DFT results

We ran r2SCAN on the 9 non-hydroxyl O atoms (those within 4 Å of the defect) at interstitial H (charge +1; as a hydroxyl; nearest metals Zn at 2.4 Å, In at 2.5 Å, Zn at 2.6 Å, Ga at 3.3 Å and Ga at 3.7 Å) in low-density a-InGaZnO4 model with ρ = 4.75 g·cm⁻³ (remark: not checked against measurements; a learned potential made the glass; without the cell's charged background, about 0.2 eV higher per unit of positive charge) and found that its initial-state ⟨EB(defect) − EB(no defect)⟩ for the O 1s level of the same atoms is 0.25 eV.